When a Ga dangling bond (backed by three N) with added F near the interface of SiO2 on the polar faces of GaN (at a depth of 0.7 Å in GaN, measured from interface 1 between its Ga face (0001) and SiO2) is calculated with HISS (remark: one site in one model; the site was built around H, so may be tight; a lower structure may be missing; not checked against measurements), the passivation reaction energy relative to F2 molecules, with the Fermi level at GaN midgap (negative if exothermic) is -3.29 eV and the passivation reaction energy (negative if exothermic) from HF, releasing 1/2 H2 (Fermi level at mid-gap of GaN) is -0.25 eV.
When an O vacancy with added 2 F near the interface of orthorhombic Hf0.5Zr0.5O2(100) on amorphous SiO2 (0.7 Å into the orthorhombic Hf0.5Zr0.5O2 from interface 1) is calculated with DFT-HSE06 (remark: one site in one model; not checked against measurements), the passivation reaction energy (negative if exothermic) exchanging atoms with F2 molecules (Fermi level at mid-gap of orthorhombic Hf0.5Zr0.5O2) is -6.14 eV and the passivation reaction energy (negative if exothermic) from 2 HF, releasing H2 (Fermi level at mid-gap of orthorhombic Hf0.5Zr0.5O2) is -0.33 eV.
We ran HISS on a Si dangling bond (backed by three Si) with added F near the interface of Al2O3 on Si(001) (0.9 Å into the Si from interface 1, the upper (001) face of Si against Al2O3) (remark: one site in one model; the site was built around H, so may be tight; a lower structure may be missing; the passivant also bonds to other atoms; not checked against measurements) and found that its E(products) − E(reactants) for passivation by atom exchange with molecular F2, with ε_F at silicon midgap is -4.76 eV and its passivation reaction energy ΔE_r (products minus reactants, HF source, 1/2 H2 by-product, E_F at mid-gap of Si) is -1.72 eV.
We ran DFT-r2SCAN on a Si dangling bond (backed by two Si and one O) with added F near the interface of La-doped HfO2/SiO2 on Si(001) (0.5 Å into the Si from interface 1, the upper (001) face of Si against SiO2) (remark: one site in one model; the site was built around H, so may be tight; a lower structure may be missing; not checked against measurements) and found that its E(products) − E(reactants) for passivation by atom exchange with molecular F2, with ε_F at silicon midgap is -5.45 eV and its passivation reaction energy ΔE_r (products minus reactants, HF source, 1/2 H2 by-product, E_F at mid-gap of Si) is -2.63 eV.
When F-decorated O vacancy near the interface of amorphous HfO2 on amorphous InGa3Zn2O8 (0.2 Å deep in a-HfO2, measured from interface 1) is calculated with DFT-r2SCAN (remark: one site in one model; includes a wider rearrangement of the stack; a lower structure may be missing; not checked against measurements), the passivation reaction energy at the midgap Fermi level of amorphous InGa3Zn2O8, chemical potential set by F2 molecules (negative if exothermic) is -2.77 eV and the ΔE of the reaction defect + HF → passivated defect + 1/2 H2 at E_F = midgap of amorphous InGa3Zn2O8 (ΔE < 0 exothermic) is 0.05 eV.
When a complex of added fluorine and a trivalent silicon center (back-bonded to three C) near the interface in SiO2-covered 4H-SiC(11-20) (site 0.8 Å into 4H-SiC from slab interface 2) is calculated with DFT-r2SCAN (remark: one site in one model; the site was built around H, so may be tight; a lower structure may be missing; not checked against measurements), the passivation energy (negative if exothermic) relative to molecular F2, for E_F at the 4H-SiC mid-gap is -5.23 eV and the passivation reaction energy (negative if exothermic) from HF, releasing 1/2 H2 (Fermi level at mid-gap of 4H-SiC) is -2.41 eV.
When a Si dangling bond (backed by three Si, a model of the Pb1 centre) with added F near the interface of SiO2 on Si(001) (model 3) (1.1 Å into the Si from interface 1) is calculated with HISS (remark: one site in one model; the site was built around H, so may be tight; a lower structure may be missing; not checked against measurements), the E(products) − E(reactants) for passivation by atom exchange with molecular F2, with ε_F at silicon midgap is -4.80 eV and the passivation reaction energy ΔE_r (products minus reactants, HF source, 1/2 H2 by-product, E_F at mid-gap of Si) is -1.76 eV.
When missing O atom with 2 F atoms added, near the boundary of amorphous SiO2 on amorphous InGaZnO4 (3.3 Å deep in a-InGaZnO4, measured from interface 1) is calculated with DFT-HSE06 (remark: one site in one model; includes a wider rearrangement of the stack; a lower structure may be missing; not checked against measurements), the passivation reaction energy at the midgap Fermi level of amorphous InGaZnO4, chemical potential set by F2 molecules (negative if exothermic) is -4.27 eV and the reaction energy of defect + 2 HF → passivated defect + H2 (negative if exothermic), Fermi level at mid-gap of amorphous InGaZnO4 is 1.54 eV.
When a V_O–2F complex near the a-Al2O3/bixbyite In2O3(001) interface (located in bixbyite-type In2O3 at a distance of 2.4 Å from interface 1) is calculated with HISS (remark: one site in one model; not checked against measurements), the passivation reaction energy with respect to F2 molecules, with the Fermi level at midgap of bixbyite In2O3 (negative = exothermic) is -4.99 eV and the passivation reaction energy (negative if exothermic) from 2 HF, releasing H2 (Fermi level at mid-gap of bixbyite In2O3) is 1.09 eV.
We ran DFT-HSE06 on F-decorated O vacancy near the interface of amorphous Al2O3 on amorphous InGaZnO4 (2.0 Å deep in a-Al2O3, measured from interface 2) (remark: one site in one model; a lower structure may be missing; not checked against measurements) and found that its passivation reaction energy at the midgap Fermi level of amorphous InGaZnO4, chemical potential set by F2 molecules (negative if exothermic) is -3.13 eV and its ΔE of the reaction defect + HF → passivated defect + 1/2 H2 at E_F = midgap of amorphous InGaZnO4 (ΔE < 0 exothermic) is -0.22 eV.
When an O vacancy with added 2 F near the interface of amorphous Al2O3 on β-Ga2O3(-201) (1.1 Å into the amorphous Al2O3 from interface 1) is calculated with DFT-r2SCAN (remark: one site in one model; a lower structure may be missing; not checked against measurements), the passivation reaction energy (negative if exothermic) exchanging atoms with F2 molecules (Fermi level at mid-gap of β-Ga2O3) is -7.63 eV and the passivation reaction energy (negative if exothermic) from 2 HF, releasing H2 (Fermi level at mid-gap of β-Ga2O3) is -1.99 eV.
We ran HISS on a Si dangling bond (backed by three Si) with added F near the interface of Si2N2O on Si(001) (1.0 Å into the Si from interface 2) (remark: one site in one model; the site was built around H, so may be tight; a lower structure may be missing; not checked against measurements) and found that its E(products) − E(reactants) for passivation by atom exchange with molecular F2, with ε_F at silicon midgap is -4.82 eV and its passivation reaction energy ΔE_r (products minus reactants, HF source, 1/2 H2 by-product, E_F at mid-gap of Si) is -1.78 eV.
We ran DFT-r2SCAN on F-decorated O vacancy near the interface of amorphous HfO2 on amorphous InGaZnO4 (1.9 Å deep in a-HfO2, measured from interface 1) (remark: one site in one model; includes a wider rearrangement of the stack; a lower structure may be missing; not checked against measurements) and found that its passivation reaction energy at the midgap Fermi level of amorphous InGaZnO4, chemical potential set by F2 molecules (negative if exothermic) is -2.78 eV and its ΔE of the reaction defect + HF → passivated defect + 1/2 H2 at E_F = midgap of amorphous InGaZnO4 (ΔE < 0 exothermic) is 0.04 eV.
We ran DFT-HSE06 on an O vacancy with added 2 F near the interface of Al2O3 on GaN(0001) (a-Al2O3/GaN(0001) Ga-face, interface 1, 0.8 Å into the a-Al2O3) (remark: one site in one model; a lower structure may be missing; not checked against measurements) and found that its passivation reaction energy relative to F2 molecules, with the Fermi level at GaN midgap (negative if exothermic) is -7.89 eV and its passivation reaction energy (negative if exothermic) from 2 HF, releasing H2 (Fermi level at mid-gap of GaN) is -2.09 eV.
When an O vacancy with added 2 F near the interface of amorphous Al2O3 on amorphous In3GaZn2O8 (5.2 Å into the amorphous Al2O3 from interface 1) is calculated with HISS (remark: one site in one model; a nearby site is lower; a lower state of another sort isn't counted; a lower structure may be missing; not checked against measurements), the passivation reaction energy at the midgap Fermi level of amorphous In3GaZn2O8, chemical potential set by F2 molecules (negative if exothermic) is -5.88 eV and the reaction energy of defect + 2 HF → passivated defect + H2 (negative if exothermic), Fermi level at mid-gap of amorphous In3GaZn2O8 is 0.21 eV.
When missing O atom with 2 F atoms added, near the boundary of amorphous HfO2 on amorphous InGaZn4O7 (1.8 Å deep in a-InGaZn4O7, measured from interface 1) is calculated with HISS (remark: one site in one model; a lower structure may be missing; not checked against measurements), the passivation reaction energy at the midgap Fermi level of amorphous InGaZn4O7, chemical potential set by F2 molecules (negative if exothermic) is -4.22 eV and the reaction energy of defect + 2 HF → passivated defect + H2 (negative if exothermic), Fermi level at mid-gap of amorphous InGaZn4O7 is 1.86 eV.
We ran DFT-HSE06 on an O vacancy with added F near the interface of amorphous Al2O3 on amorphous InGaZn4O7 (1.0 Å into the amorphous InGaZn4O7 from interface 1) (remark: one site in one model; a lower structure may be missing; not checked against measurements) and found that its passivation reaction energy at the midgap Fermi level of amorphous InGaZn4O7, chemical potential set by F2 molecules (negative if exothermic) is -3.52 eV and its ΔE of the reaction defect + HF → passivated defect + 1/2 H2 at E_F = midgap of amorphous InGaZn4O7 (ΔE < 0 exothermic) is -0.61 eV.
We ran DFT-r2SCAN on missing O atom with 2 F atoms added, near the boundary of amorphous HfO2 on amorphous In2O3 (0.6 Å deep in a-In2O3, measured from interface 1) (remark: one site in one model; a lower structure may be missing; not checked against measurements) and found that its passivation reaction energy at the midgap Fermi level of amorphous In2O3, chemical potential set by F2 molecules (negative if exothermic) is -6.06 eV and its reaction energy of defect + 2 HF → passivated defect + H2 (negative if exothermic), Fermi level at mid-gap of amorphous In2O3 is -0.42 eV.
When a Ga dangling bond (backed by two As and one O) with added F near the interface of Al2O3 on cation-terminated In0.5Ga0.5As(001) (depth 0.4 Å in In0.5Ga0.5As from interface 1, upper cation-terminated In0.5Ga0.5As(001)/Al2O3 interface) is calculated with DFT-r2SCAN (remark: one site in one model; the site was built around H, so may be tight; a lower structure may be missing; not checked against measurements), the passivation reaction energy relative to F2 molecules, with the Fermi level at In0.5Ga0.5As midgap (negative if exothermic) is -4.09 eV and the passivation reaction energy (negative if exothermic) from HF, releasing 1/2 H2 (Fermi level at mid-gap of In0.5Ga0.5As) is -1.28 eV.
We ran DFT-HSE06 on an O vacancy with added F near the interface of amorphous HfO2 on amorphous In3GaZn2O8 (0.1 Å into the amorphous HfO2 from interface 1) (remark: one site in one model; a lower structure may be missing; not checked against measurements) and found that its passivation reaction energy at the midgap Fermi level of amorphous In3GaZn2O8, chemical potential set by F2 molecules (negative if exothermic) is -2.51 eV and its ΔE of the reaction defect + HF → passivated defect + 1/2 H2 at E_F = midgap of amorphous In3GaZn2O8 (ΔE < 0 exothermic) is 0.39 eV.
We ran HISS on a Si dangling bond with two Si back bonds and one O back bond near the Si(001)/HfO2 interface after F addition (interface 2 (lower Si(001) face in contact with HfO2), 0.6 Å into the Si) (remark: one site in one model; the site was built around H, so may be tight; a lower structure may be missing; not checked against measurements) and found that its E(products) − E(reactants) for passivation by atom exchange with molecular F2, with ε_F at silicon midgap is -5.65 eV and its passivation reaction energy ΔE_r (products minus reactants, HF source, 1/2 H2 by-product, E_F at mid-gap of Si) is -2.61 eV.
When an O vacancy with added 2 F near the interface of amorphous Al2O3 on amorphous SiO2 (1.2 Å into the amorphous Al2O3 from interface 1) is calculated with DFT-HSE06 (remark: one site in one model; a nearby site is lower; a lower state of another sort isn't counted; includes a wider rearrangement of the stack; a lower structure may be missing; not checked against measurements), the passivation reaction energy at the midgap Fermi level of amorphous Al2O3, chemical potential set by F2 molecules (negative if exothermic) is -9.69 eV and the reaction energy of defect + 2 HF → passivated defect + H2 (negative if exothermic), Fermi level at mid-gap of amorphous Al2O3 is -3.88 eV.
When a Si dangling bond (backed by three Si, a centre of the Pb family) with added F near the interface of SiO2/Si0.75Ge0.25(110) interface with the Si0.75Ge0.25 strained to Si (depth in Si0.75Ge0.25 = 1.0 Å, relative to interface 1) is calculated with DFT-r2SCAN (remark: one site in one model; the site was built around H, so may be tight; a lower structure may be missing; not checked against measurements), the passivation reaction energy relative to F2 molecules, with the Fermi level at Si0.75Ge0.25 midgap (negative if exothermic) is -4.90 eV and the passivation reaction energy (negative if exothermic) from HF, releasing 1/2 H2 (Fermi level at mid-gap of Si0.75Ge0.25) is -2.08 eV.